Compound & Symmetry & System & Functional & Remark & E_surf [J/m2] \\
\hline
BaVN3 & Cmcm & (100) face, 4.2 Å film & DFT (PBEsol) & doubtful: the cells may differ in a second way, such as a distortion that only some of them made, so their differences needn't come from the stated change & 1.28 \\
ordered CoIn0.2Al0.8 & P4/mmm & (110) face, 6.0 Å film & DFT-LDA & doubtful: it includes the strain energy of another functional's geometry & 2.33 \\
In2AsSb & Pmc21 & (110) surface, 3.9 Å film & HSEsol & doubtful: it includes the strain energy of another functional's geometry & 0.40 \\
Mg2Y3Au3In & Amm2 & (010) face, 13.0 Å film & DFT (PBEsol) & - & 1.44 \\
CsVCl6 & F-43m & (110) surface, 7.1 Å film & HSE06 hybrid DFT & - & 0.03 \\
BaAl2S4 & P4/nbm & (100) surface, 15.3 Å film & rev-vdW-DF2 & doubtful: it includes the strain energy of another functional's geometry & 0.38 \\
IrCo4Ni2 & R3m & (11-20) face, 3.8 Å film & r2SCAN meta-GGA & - & 2.49 \\
BaLaNi2As2 & P-3m1 & (11-20) surface, 6.2 Å film & HSE06 hybrid DFT & doubtful: it includes the strain energy of another functional's geometry & 1.08 \\